{"formula": "orthorhombic ordered Mo0.5W0.5Te2", "sg": "No. 25", "xc": "RPA@r²SCAN", "formation energy referenced to the P-6m2 phases of MoTe2 and WTe2 [meV/atom]": -2.983}
{"formula": "hexagonal ordered Mo0.75W0.25Te2", "sg": "No. 187", "xc": "PET-MAD-S 1.6 (machine-learned potential)", "remark": "doubtful: it includes the strain energy of another functional's geometry", "formation energy referenced to the P-6m2 phases of MoTe2 and WTe2 [meV/atom]": 2.404}